| compound | system | theory | remark | result |
|---|---|---|---|---|
| gas-phase dissociation CF2=C=CF2⁺ → C3F3⁺ + F | parent molecule: tetrafluoroallene | ωB97M-V//ωB97X-D3(BJ) | not checked against measurements | dissociation energy at 0 K 3.07 eV |
| GaMe3 adsorbed on hydroxylated bixbyite Y2O3(111), with 3.1 bridging OH per nm² | coverage 0.52 per nm², intact | rev-vdW-DF2//r2SCAN+rVV10 | not checked against measurements | adsorption energy (negative if bound) -1.63 eV |